Crystal  Case  Theory  Remark  Result
rhombohedral perovskite LaAlO3  substitutional Rh on the Al site, with the pure elements as reservoirs  HSE06  a hybrid suits this metal reservoir poorly; not checked against measurements  formation energy (EF = Eg/2) 6.00 eV; defect charge state q (EF at midgap) 0.00 e; formation energy in the +2 charge state with the Fermi level at the valence band maximum 3.85 eV; formation energy in the +1 charge state with the Fermi level at the valence band maximum 4.54 eV; formation energy in the 0 charge state with the Fermi level at the valence band maximum 6.00 eV; formation energy in the -1 charge state with the Fermi level at the valence band maximum 10.48 eV
bare NiSi(010), in the setting Pnma, whose b is the shortest axis  surface Si atom (bonded to 4 Ni and Si, and to Hf of the adsorbate; 0.2 Å above the adsorbate-free surface's top heavy atom) beside intact adsorbed Hf(NMe2)4, coverage 0.44 per nm²  r²SCAN+rVV10  the thin slab distorts; the surface is metastable, as it has a lower form; partly dissociated, with a bond stretched by over 18%  d_min(Si–Ni) 2.28 Å; largest bonded Si–Ni distance 2.46 Å; internuclear distance of the silicon-silicon bond 2.49 Å; Si–Hf bond length to the adsorbate 2.96 Å
Zr(NMe2)4 adsorbed on a free monolayer of WS2  coverage 0.72 per nm², intact  r²SCAN+rVV10  -  shortest Zr-S bond length between adsorbate and surface 3.42 Å; largest-magnitude change in Zr-N bond length on adsorption (signed) 0.027 Å; largest-magnitude change in C-H bond length on adsorption (signed) 0.010 Å
fluorinated (110)-oriented rutile SnO2 with a surface fluorine concentration of 9.3 atoms nm⁻²  reaction Sn(tfac)2* + 2 F* → Sn vacancy + SnF2(tfac)2(g) (tfac = trifluoroacetylacetonate) at a top Sn atom (originally bonded to 5 O and 1 F), 1.29 nm² cell  r²SCAN+rVV10  not checked against measurements; a state may be metastable; sensitive to the slab's thickness  etch product desorption energy 2.91 eV